Calculated properties

| crystal | space group | case | theory | remark | result |
|---|---|---|---|---|---|
| HfRhSi | Pnma | - | SevenNet-l3i5 (machine-learned potential) | - | ΔHf -1.08 eV atom⁻¹ |
| Ba2IrCu | R3m | neutral Ir vacancy, 28-atom cell, from the pure elements | HSE06 | doubtful: it includes the strain energy of another functional's geometry | ΔEf 0.47 eV |
| VGaO₃ (10-10) | P6₃/mmc | 5.5 Å film | GGA-PBEsol | - | DOS within ~0.2 eV of EF 0.209 states/eV per atom; spin polarization ratio near the Fermi energy 99.90 %; maximum atom-resolved spin moment 1.545 μB |
| In₃Al₂P₄As (100) | Imm2 | 8.1 Å film | HSE12 | - | VBM depth below vacuum 5.93 eV |